When NbTe₄ (P4/mcc) is calculated with r2SCAN+rVV10, the transparency bandwidth above the lowest plasmon energy is 0.16 eV, the energy width of the hyperbolic regime is 0.01 eV, the C* is 1, the L* is 72, the a* (redness/greenness) is -1 and the b* is -1.